{"formula": "β-Si3N4", "case": "substitutional Ti impurity at the Si site (Ti_Si), charge -1, spin 1/2, about Cs symmetry, nucleus: Si with 4 N at 1.68 to 1.76 Å, 3.0 Å from the atom with the most spin, mean of 2 alike", "xc": "r2SCAN on HSE06 geometries", "∫(ρ↑ − ρ↓) dV over the atom's Voronoi cell [electrons]": 0.018}
{"formula": "α-AlF3", "sg": "R-3c", "case": "substitutional Cl impurity at the F site (Cl_F)", "xc": "HSE06", "zero-phonon line for electron capture in charge state +1 [eV]": 8.24, "reorganisation energy λ for electron capture by a centre of charge +1 [eV]": 1.75, "avg. phonon energy (e⁻ capture at q = +1) [meV]": 62, "lower-bound Huang-Rhys factor for capture of an electron by the defect with charge +1": 28.1, "classical electron capture barrier for charge state +1 [eV]": 6.03, "PL peak position for radiative electron capture by the +1 charge state [eV]": 6.49}
{"formula": "hydrogen-terminated Si(001)-2×1 surface with one carbon atom just beneath the reaction site", "case": "reaction H* + H* → H2(g) (recombinative desorption) at the two atoms of one dimer (Si-H and Si-H), 2.36 nm² supercell", "xc": "transition-state theory on rev-vdW-DF2//r2SCAN+rVV10", "remark": "r2SCAN+rVV10 missed its lab check on barriers", "log10 of the rate coefficient for crossing the barrier, in s⁻¹, at 400 °C": -4.7, "log10 of the rate coefficient for crossing the barrier, in s⁻¹, at 600 °C": -0.6, "log10 of the rate coefficient for crossing the barrier, in s⁻¹, at 800 °C": 2.1, "log10 of the rate coefficient for crossing the barrier, in s⁻¹, at 1000 °C": 3.9}
{"formula": "amorphous HfO2 with 6.7 OH per nm²", "case": "reaction C4H10O3P* + H* → BuPO3H2 at a full inhibitor layer of butylphosphonic acid (bound by BuPO3H2 + OH* → PC4H10O3* + H2O; 3.3 per nm²), 1.19 nm² cell", "xc": "r2SCAN+rVV10", "remark": "an unconfirmed saddle; one patch of a glass that a learned potential made; other bonds change too", "d_TS(H–O) of the bond formed in the reaction [angstrom]": 1.08, "d_TS(O–H) of the bond cleaved in the reaction [angstrom]": 1.49, "shorter of the two scissile oxygen–hafnium bond distances at the transition state [angstrom]": 2.24, "longer of the two scissile O–Hf bond lengths in the TS geometry [angstrom]": 2.46, "lower bound on the imaginary frequency of the transition state [cm-1]": 123}
{"formula": "polar o-HfO2 with 6.25% of the cations replaced by Al and 1.56% of the O sites left vacant as compensation", "case": "(001)-oriented film at -2% epitaxial strain, biaxial, one Hf30Al2O63 special quasirandom structure, uniform switching through the Pbcm phase, oxygen ions passing through the cation planes", "xc": "LDA", "remark": "not checked against measurements", "polarization switching barrier [meV per formula unit]": 130.6, "energy of the polarization-reversed state with respect to the starting state, for a fixed dopant arrangement [meV per formula unit]": 14.5, "P_s = ΔP/2 along the c axis [μC cm⁻²]": 70.8}
{"formula": "N on O's site in amorphous In-Ga-Zn oxide (In:Ga:Zn = 3:2:1)", "case": "charge +1, as N bonded to an O, with O bonded to Ga at 1.97 Å, In at 2.58 Å, and N bonded to Zn at 1.92 Å, Ga at 1.93 Å, In at 2.31 Å", "xc": "r²SCAN", "remark": "a learned potential made the glass", "d_O-N [angstrom]": 1.535, "maximum harmonic wavenumber ν̃_max of the defect atoms, host held fixed [cm-1]": 748, "Bader effective charge of that O [e]": -0.90, "Bader effective charge of that N [e]": -0.92}
{"formula": "amorphous mixed oxide of indium, gallium and zinc in the atomic proportions 5:1:6", "case": "O atom (of a hydroxyl; neighbours In at 2.10 Å (which has 4 O), In at 2.26 Å (6 O); H at 0.979 Å; 0.98 Å from the defect) at interstitial H (charge +1; as a hydroxyl; nearest metals Zn at 2.5 Å, Zn at 2.6 Å, In at 2.6 Å, In at 2.6 Å and In at 2.8 Å)", "xc": "HSE06 ΔSCF on r2SCAN geometries", "remark": "a learned potential made the glass; without the cell's charged background, about 0.2 eV higher per unit of positive charge", "O 1s core-level binding energy shift relative to the O average in the defect-free film [eV]": 1.88}
{"formula": "F_O in amorphous In-Ga-Zn-O (In:Ga:Zn = 1:3:2)", "case": "O site originally coordinated by three Ga at 1.86, 1.87 and 2.19 Å and one In at 2.30 Å", "xc": "HSE06", "remark": "a learned potential made the glass; not checked against measurements; one site in one model", "energy of the oxygen vacancy filling reaction with half a molecule of F2 (defect charge 0 unfilled and +1 filled, Fermi level at the conduction band minimum, negative if favoured) [eV]": -3.79, "energy of the oxygen vacancy filling reaction with half a molecule of F2 (defect charge +2 unfilled and +1 filled, Fermi level at the conduction band minimum, negative if favoured) [eV]": -4.38}
{"formula": "Mg-Nb co-doped wurtzite GaN with 25% Mg and 12.5% Nb on the cation sites", "case": "zero external stress, random alloy modelled by one Ga30Mg12Nb6N48 SQS", "xc": "r2SCAN+rVV10", "average Z*_Born(N) for directions perpendicular to c [e]": -2.68, "average Born effective charge of N, ∥ c [e]": -2.84}
{"formula": "isolated Cl⁰–Sb⁰ atom pair", "case": "b = 0 trajectory on the lowest electronic state found, as a function of relative translational energy", "xc": "scalar-relativistic MP2", "remark": "not checked against measurements", "distance of closest approach at 1 eV [angstrom]": 1.833, "distance of closest approach at 3 eV [angstrom]": 1.757, "distance of closest approach at 10 eV [angstrom]": 1.602, "distance of closest approach at 30 eV [angstrom]": 1.389, "distance of closest approach at 100 eV [angstrom]": 1.097, "distance of closest approach at 300 eV [angstrom]": 0.828}
{"formula": "polar orthorhombic ZrO2 whose cation sites are 3.12% Al and 3.12% Gd, with 1.56% of the O sites vacant to compensate", "case": "zero external stress, random alloy modelled by one Zr30AlGdO63 SQS", "xc": "r2SCAN+rVV10", "⟨Z*⟩ of Al [e]": 3.12, "⟨Z*⟩ of Zr [e]": 5.34, "⟨Z*⟩ of Gd [e]": 4.05, "⟨Z*⟩ of O [e]": -2.66}
{"formula": "combined attack by HF(aq) and H3O⁺(aq) on the SiON model cluster Si(NH2)(OH)2-OSiH3 with rupture of the Si–O bond", "case": "1 M pre-complexed etchant, +3 explicit H2O, associative route", "xc": "r2SCAN-D4/SMD//B3LYP-D4", "remark": "this method missed its lab check; the change with temperature is unreliable; probably overstates the barrier, as another protonated group would leave first", "log10 of the per-bond transition state theory rate in s⁻¹ at 80 °C with 1 M preformed etchant complex": 5.6}
{"formula": "wurtzite BeO", "sg": "P63mc", "case": "Hf on Be's site", "xc": "HSE06", "remark": "spin-orbit coupling matters here, and is left out; less sure for a partly filled d or f shell; the host's gap may be too narrow", "(+1/+2) CTL above the VBM [eV]": 5.60, "(+1/+2) CTL below the CBM [eV]": 3.96, "(0/+1) CTL above the VBM [eV]": 6.76, "(0/+1) CTL below the CBM [eV]": 2.81, "(-1/0) CTL above the VBM [eV]": 7.81, "(-1/0) CTL below the CBM [eV]": 1.75}
{"formula": "Si0.5Ge0.5(100), with OH on each dimer's Si and H on its Ge, on alternate sides of the row", "case": "reaction OH* + BuSH → SBu* + H2O (BuSH = butanethiol), 1.22 nm² slab cell, gas phase at 10 Pa", "xc": "transition-state theory on HSE06-D3(BJ)//r2SCAN+rVV10", "remark": "r2SCAN+rVV10 missed its lab check on sticking probabilities; one random arrangement of the alloy; with estimated vibrations", "lg(r_net / s⁻¹) per site, competing pathways excluded, T = 150 °C": -9.8, "lg(r_net / s⁻¹) per site, competing pathways excluded, T = 250 °C": -8.2, "lg(r_net / s⁻¹) per site, competing pathways excluded, T = 350 °C": -7.1, "lg(r_net / s⁻¹) per site, competing pathways excluded, T = 450 °C": -6.3}
{"formula": "wurtzite GaN", "sg": "P6_3mc", "case": "nitrogen–gallium divacancy (V_N–V_Ga), total spin moment of 0 μB in the 0 charge state and 1 μB in the -1 charge state", "xc": "HISS", "remark": "this method missed its lab check", "(-1/0) CTL above the VBM [eV]": 2.04, "(-1/0) CTL below the CBM [eV]": 2.02}
{"formula": "Zn2SnO4", "sg": "P4122", "case": "interstitial Na", "xc": "r2SCAN with HSE06 band edges", "remark": "a lower state may be missing", "highest stable charge state [e]": 1, "lowest thermodynamically stable charge state [e]": 0.00}
{"formula": "adsorbate-free Cu(111) against model SiOCH (methylated a-SiO2, 2.8 Si-bound CH3 and 1.4 OH per square nanometre)", "case": "initial uptake of pentakis(dimethylamido)tantalum after the inhibitor butanethiol (100 Pa; a full layer wherever it stays), precursor partial pressure 10 Pa", "xc": "transition-state theory on rev-vdW-DF2//r2SCAN+rVV10 (no better than guessing on published processes)", "remark": "this method missed its lab check on sticking probabilities; first steps on ideal surfaces, not a film's selectivity; one patch of a glass that a learned potential made; the limits are for a further step that takes 1 s or no time; the slab may have a lower form; this approach missed its lab check on selectivity; uptake on Cu(111) is rough", "lower limit of log10 r_uptake(Cu(111)) − log10 r_uptake(SiOCH) at 150 °C": -44.9, "lower limit of log10 r_uptake(Cu(111)) − log10 r_uptake(SiOCH) at 250 °C": -39.9, "upper bound of log_10(r_Cu(111)/r_SiOCH), r = uptake rate, at 150 °C": -35.0, "upper bound of log_10(r_Cu(111)/r_SiOCH), r = uptake rate, at 250 °C": -29.4}
{"formula": "HfCl4 adsorbed on bare Si(111), with adatoms and rest atoms (2×2)", "case": "coverage 0.65 per nm², reacted: split into HfCl3 (on Si) and Cl (on Si), 1 Hf-Cl bond opened", "xc": "rev-vdW-DF2//r2SCAN+rVV10", "remark": "the same calculation in r2SCAN+rVV10 missed its lab check; other products may be lower", "reactive adsorption energy from the gas (negative if exothermic) [eV]": -1.37}
{"formula": "LaNi2Si", "sg": "R-3m", "xc": "r²SCAN", "remark": "not checked against measurements", "a-axis ρ₀λ figure of merit in the constant-mean-free-path approximation [×10⁻¹⁶ Ω m²]": 9.23, "ρ₀λ product along c (constant mean free path approximation) [×10⁻¹⁶ Ω m²]": 26.1, "directionally averaged resistivity–mean free path product, constant-λ approximation [×10⁻¹⁶ Ω m²]": 11.8}
{"formula": "an interstitial O2 molecule in amorphous InGaZnO4 of low density (4.75 g/cm³)", "case": "at a site beside a void where it rests at charge 0 as a triplet O2 molecule, with O bonded to no metal, and O bonded to Zn at 2.45 Å, Fermi level at the conduction band minimum, against O2 gas", "xc": "HISS", "remark": "a learned potential made the glass; not checked against measurements, and a related check on crystals missed; without dispersion; one site in one model; includes a lasting rearrangement of the glass", "E_f (q = -1) [eV]": -1.08, "E_f (q = -2) [eV]": -1.36}
{"formula": "Ti substituting for Co at the Σ11 (113)[1-10] symmetric tilt grain boundary in fluorite CoSi2", "case": "solute coverage 2.13 atoms/nm²", "xc": "LAK + Landauer transport", "remark": "the same calculation in r2SCAN missed its lab check on pure metals' clean boundaries; the solute changed the boundary's structure; may not be converged", "ΔRA relative to the clean boundary [fΩ m²]": 0.26, "resistance-area product [fΩ m²]": 2.32, "electron reflection coefficient R (mean) [%]": 64.8, "areal Landauer conductance [×10¹⁵ S/m²]": 0.2797}
{"formula": "baddeleyite (ZrO2)", "case": "O vacancy adjacent to a substitutional C impurity at the O site (V_O–C_O), charge +1, spin 1/2, on the O site with 4 Zr at a mean 2.21 Å and the O site with 3 Zr at a mean 2.09 Å, about C1 symmetry, nucleus: O with 3 Zr at 2.06 to 2.14 Å, 4.44 Å from the atom with the most spin", "xc": "PBEsol on HSE06 geometries", "remark": "this charge is never the stable one", "isotropic part of the ¹⁷O hyperfine tensor [MHz]": -9.13, "anisotropic ¹⁷O hyperfine coupling constant b (A∥ = a + 2b) [MHz]": -3.22, "C_Q(¹⁷O) [MHz]": -0.85, "∫(ρ↑ − ρ↓) dV over the atom's Voronoi cell [electrons]": 0.020}
{"formula": "bare Mo(110) surface", "case": "reaction Al(iBu)3 → Al(iBu)2* + iBu* (Al(iBu)3 = triisobutylaluminium), 1.54 nm² slab cell, gas phase at 10 Pa", "xc": "transition-state theory on r2SCAN+rVV10", "remark": "this method missed its lab check on sticking probabilities", "lg(r_net / s⁻¹) per site, competing pathways excluded, T = 150 °C": 4.3, "lg(r_net / s⁻¹) per site, competing pathways excluded, T = 250 °C": 4.2, "lg(r_net / s⁻¹) per site, competing pathways excluded, T = 350 °C": 4.2, "lg(r_net / s⁻¹) per site, competing pathways excluded, T = 450 °C": 4.1}
{"formula": "clean (100) surface of TiN", "case": "reaction iPrOH → OiPr* + H* (by O-H scission, with the H going to the surface's N; iPrOH = isopropanol), surface cell area 1.16 nm²", "xc": "r2SCAN+rVV10", "remark": "this method missed its lab check on barriers; its electronic state is in doubt", "activation barrier relative to the adsorbed state [eV]": 0.36}
{"formula": "aqueous conversion of [Cu(H2O)6]²⁺ (octahedral, doublet) to [Cu(H2O)5]²⁺ (square pyramidal, doublet)", "case": "equation balanced using liquid H2O", "xc": "PBE0-D3(BJ)/SMD//B3LYP-D4 with no outer waters", "remark": "not checked against measurements", "ΔG⦵ at 25 °C [kJ mol⁻¹]": 2.9}
{"formula": "Ce-substituted polar orthorhombic HfO2 (12.5% of cation sites) with plane-by-plane dopant filling of adjacent cation planes normal to the Pca2_1 c axis", "case": "Hf28Ce4O64 supercell, zero stress", "xc": "r²SCAN", "average clamped static dielectric constant": 24.5, "long-axis (a) static dielectric constant, strain-clamped": 21.6, "static relative permittivity ε_r along the b axis at constant strain": 25.9, "static relative permittivity ε_r along the polar c-axis at constant strain": 26.0}
{"formula": "TiSi(210) surface reaction CHNH* → CNH* + H* (Si-terminated slab, cell edges b < c < a)", "xc": "RPBE//rev-vdW-DF2", "activation energy (E_a) relative to the adsorbed reactant state [eV]": 0.88}
{"formula": "gaseous Ir(hfac)", "case": "name: (hexafluoroacetylacetonato)iridium", "xc": "ωB97M-V//ωB97X-D3(BJ)", "Ir 5d contribution to the orbital from which the electron is removed in vertical ionisation [%]": 77, "Ir 6s contribution to the orbital from which the electron is removed in vertical ionisation [%]": 20, "r_rms of the orbital vacated on vertical ionisation [angstrom]": 1.2}
{"formula": "the gas-phase dissociative electron attachment e⁻ + HCOF → HCO⁻ + F", "xc": "CCSD(T)//ωB97X-D3(BJ)", "remark": "not checked against measurements", "thermochemical reaction threshold ΔE(0 K) [eV]": 4.80}
{"formula": "gas-phase reaction Zn(OMe)2 + HF → ZnF(OMe) + MeOH", "xc": "PBE0-D3(BJ)", "remark": "not checked against measurements; the saddle lies below the separated products; the reactants first form a complex; the barrier from the reactants' complex may be much higher", "apparent enthalpy barrier of the single step at 298 K, relative to infinitely separated reactants [kJ mol⁻¹]": -53.0, "entropy of activation at 298 K and 1 bar (elementary step, from separated reactants) [J/(mol K)]": -139}
{"formula": "gaseous NtBu", "case": "name: tert-butylnitrene", "xc": "ωB97M-V//ωB97X-D3(BJ)", "multiplicity of the most stable spin state": 3}
{"formula": "amorphous Al2O3 with 7.2×10¹⁴ OH/cm²", "case": "MoCl5 adsorbed on a full inhibitor layer of butylsilane (bound by SiH3(nBu) + H* → SiC4H11* + H2; 2.7 per nm²), 1.11 nm² slab cell, gas phase at 10 Pa", "xc": "transition-state theory on HSE06-D3(BJ)//r2SCAN+rVV10", "remark": "not checked against measurements; one patch of a glass that a learned potential made; the slab has a lower form; with estimated vibrations", "base-10 logarithm of the equilibrium fractional coverage of the intact adsorbate at 400 °C, without reactions": -5.7}